First-principles data

DFT (PBEsol) run on NbV3Cr2Co2 in I4mm finished: energy of mixing from V2CrCo and Nb2CrCo in the P4/mmm structure = 28.10 meV/atom, Poisson's ratio (Hill average) = 0.363, longitudinal speed of sound in a polycrystal = 6.311 km/s, transverse speed of sound in a polycrystal = 2.924 km/s, elastic Debye temperature = 424.4 K